Crystal; System; Functional; net Bader charge of the copper atom in the ground state [e]; Bader charge on Cu in the core-hole state, including the charge of the hole [e]; Spread of initial-state Cu 2p3/2 binding-energy shifts over like sites (maximum minus minimum) [eV]
pristine Cu(100); "surface Cu atom (bonded to 8 Cu, and to C of the adsorbate; 0.1 Å above the adsorbate-free surface's top heavy atom; one of 2 alike) beside intact adsorbed aniline, coverage 0.99 × 10¹⁴ cm⁻²"; r²SCAN on r²SCAN+rVV10 geometries; 0.07; 0.54; 0.12